Computed values

Task: estimate the DSH result for SrO3 in No. 41.
Answer: calculated band gap 7.01 eV

Q: What does DFT (r2SCAN) give for a (100)-oriented surface of MgScHf in No. 129 (7.9 Å thick film)?
A: The calculated band gap is 0.00 eV.

Q: What does DFT (PBEsol) give for Eu2BiSb2 in No. 71?
A: The calculated band gap is 0.00 eV.

Q: What does hybrid DFT (HSE06) give for ordered Cs0.25Rb0.75PbBr3 in No. 229?
A: The calculated band gap is 2.32 eV.

Task: estimate the vdW-DF3-opt2 result for a (010)-oriented surface of Al3BNP3 in No. 8 (8.7 Å thick film).
Answer: calculated band gap 0.78 eV

Task: estimate the optB88-vdW result for Pd5Se4 in No. 14.
Answer: calculated band gap 0.00 eV

Q: What does DFT (PBEsol) give for a (110)-oriented surface of ZrAuZn2 in No. 225 (4.5 Å thick film)?
A: The calculated band gap is 0.00 eV.

Task: estimate the PBEsol+DMFT result for Mn2Co8Al5In in P2/m.
Answer: calculated band gap 0.00 eV